Simulation summary

When the Si-rich antiphase boundary on (0 0 1) with displacement vector 1/3[0 0 -1] in C11b MoSi2 is calculated with DFT-r2SCAN (remark: not checked against measurements), the antiphase boundary energy (at the chemical potential of elemental Si) is 2.625 J/m².
When Mn in an interstitial position in Si (charge +1, spin 2, about C3v symmetry, nucleus: Si with 4 Si at 2.35 to 2.36 Å, 4.75 Å from the atom with the most spin) is calculated with PBEsol on HSE06 geometries, the net spin on the atom (in its Voronoi cell) is 0.009 electrons.
When a C atom (bonded to 3 H and C; 0.9 Å above the adsorbate-free surface's top heavy atom) of intact adsorbed iPrOH on surface of dried amorphous SiO2, with exposed Si atoms under strain and 1.4 free OH per square nanometre (0.69 nm⁻² coverage) is calculated with r2SCAN ΔSCF on r2SCAN+rVV10 geometries (remark: not checked against measurements; one small patch, and a learned potential made the glass; the surface is metastable, as it has a lower form; at best metastable, as a reacted form is lower), the core-level C 1s binding-energy shift (relative to C bonded to 3 H and C in gaseous iPrOH) is 0.68 eV, the initial-state part of the C 1s shift (relative to C bonded to 3 H and C in gaseous iPrOH) is 1.45 eV and the final-state (screening) part of the C 1s shift (relative to C bonded to 3 H and C in gaseous iPrOH) is -0.77 eV.
We ran optB88-vdW//rev-vdW-DF2 on the reaction CH3C(CH)CH* → CH3C(C)CH* + H* on Al/Sc-terminated Al3Sc(111) (remark: the same calculation in rev-vdW-DF2 missed its lab check) and found that its activation barrier from the adsorbed reactant is 1.49 eV.